Calculated properties

## Cd1 S3 Zn2(100) slab (space group I4̄m2, no. 119), 7.9 Å slab
PBE results
ionization potential: 5.98 eV